DFT results

Calculations on the O-site N dopant in a-InGaZnO4 (270 K/ps quench) (charge 0, with N bonded to Ga at 1.88 Å, Zn at 2.06 Å, In at 2.14 Å, Zn at 2.15 Å) with DFT-r2SCAN (remark: a learned potential made the glass) yield a Bader charge of that N of -1.25 e.
With DFT-r2SCAN, we obtain for nitrogen substituting for oxygen in amorphous indium gallium zinc oxide (In:Ga:Zn = 1:3:2) (defect charge state 0, N forming bonds of 1.88 Å with Ga and of 2.12 and 2.13 Å with In) (remark: a learned potential made the glass) a Bader charge of that N of -1.12 e.